Calculated properties

diamond-cubic Ge (space group Fd-3m), interstitial Au (Au_i) diffusion, path: the lowest for long-range travel, charge +1 by HSE06 hybrid DFT (remark: an unconfirmed saddle; the same calculation in r2SCAN missed its lab check) → isotropic principal value of the saddle's elastic dipole less the ground state's orientation average (positive if it expands the crystal) -1.2 eV
rock-salt TaC (space group Fm-3m), H migration by the interstitial mechanism, path: the lowest for long-range travel by RPBE (remark: not checked against measurements) → isotropic principal value of the saddle's elastic dipole less the ground state's orientation average (positive if it expands the crystal) -1.7 eV